Calculated properties

C10H8CoN14 in C2/c, #15; r2SCAN+rVV10; cobalt 3d occupation number per atom 7.2; occupied Co 3d band centre relative to the VBM -1.91 eV; carbon 2p occupation number per atom 2.1; occupied C 2p band centre relative to the VBM -5.70 eV; nitrogen 2p occupation number per atom 3.4; occupied N 2p band centre relative to the VBM -4.48 eV
BaY2F8 in P4/mmm, #123; r²SCAN; non-SOC r2SCAN band gap 7.05 eV